Simulation summary

At the optB88-vdW level, WMoSe$_4$ (tungsten molybdenum selenide) in No. 187 shows a volume of 21.4 Å³ per atom.
At the MACE-MPA-0 (machine-learned potential) level, Ga$_2$Al$_3$P$_2$As$_3$ in No. 160 shows an elastic constant C44 of 33.48 GPa.
At the LDA+U level, Sb$_2$Sr$_2$CaFe$_2$O$_8$ in No. 139 shows a density of states within about 0.4 eV of the Fermi level of 0.252 states/eV per atom, a spin polarisation near the Fermi level of -50.01 % and a largest spin moment on one atom of 3.516 μB.
At the DFT (PBE) level, orthorhombic barium titanate (remark: doubtful) shows a hole mass (harmonic mean over directions) of 1.429 m_e.
According to GFN1-xTB (tight binding), Bi$_4$Te$_2$Se in No. 166 has a volume of 30.0 Å³ per atom.
At the DFT (PBE) level, ScBiRu$_2$O$_6$ (scandium bismuth ruthenium oxide) in No. 146 shows a density of 7.499 g/cm³, a mean distance to the nearest neighbour of 2.096 Å, a lattice constant a of 5.463 Å, a lattice constant c of 14.19 Å and a mean distance from the Ru site to its 3 nearest neighbours of 2.068 Å.
According to PET-MAD-S 1.6 (machine-learned potential), GaAlNBi in No. 25 has a bulk modulus of 73 GPa.
At the DFT-LDA level, Ba2SnTiO6 in P4/mmm (-3% biaxial strain in the (001) plane) shows a calculated smallest direct gap of 2.070 eV.
At the PBE+D3(BJ) level, the Ag-In compound Ag$_7$In$_3$ in No. 156 (-2.25% biaxial strain in the (0001) plane, other dimensions held) shows a mean distance to the nearest neighbour of 2.882 Å, a shortest distance from In to its first shell of neighbours of 2.924 Å and a longest distance from In to its first shell of neighbours of 3.036 Å.
According to PET-MAD-S 1.6 (machine-learned potential), ScGa$_2$AlS$_6$ (scandium gallium aluminum sulfide) in No. 146 has an elastic constant C44 of 29.24 GPa, a Poisson's ratio (Hill average) of 0.331, a longitudinal speed of sound in a polycrystal of 6.241 km/s, a transverse speed of sound in a polycrystal of 3.138 km/s and an elastic Debye temperature of 394.6 K.
At the r2SCAN meta-GGA level, InSbSeTe2 in Imm2 shows a calculated band gap of 0.00 eV.
At the WC level, NaAg2SbS4 in I-42m shows a calculated band gap of 0.51 eV.